Computed values

Within r²SCAN molecular dynamics, the recoil ejection of H2O from the surface of a-Al2O3 with OH (reconstructed) + 5.4 HF nm⁻² (outward-normal kick to the whole H2O, not covalently bound, O 0.96 Å below the topmost atom, 1.11 nm² surface cell at 0 K) (remark: not checked against measurements; may be off, as the trajectory didn't conserve energy well; a learned potential made the glass) is found to have an estimated kinetic energy of outward center-of-mass motion of escaped H2O for a recoil of 1.136 eV of 0.02 eV.